Mg2ZrAu (No. 139) | DFT-PBEsol | DOS near E_F (about ±0.2 eV): 0.404 states/eV per atom
NbMoRuNi (No. 216) | DFT-PBEsol | DOS near E_F (about ±0.2 eV): 1.374 states/eV per atom | average band velocity magnitude at E_F: 2.188 10⁵ m/s
Ti4TaAl5 (No. 123), +0.8% equibiaxial strain in (001) | r²SCAN+rVV10 | DOS near E_F (about ±0.2 eV): 0.725 states/eV per atom
KLaNb2O6 (No. 121) | LAK | DOS near E_F (about ±0.2 eV): 0.298 states/eV per atom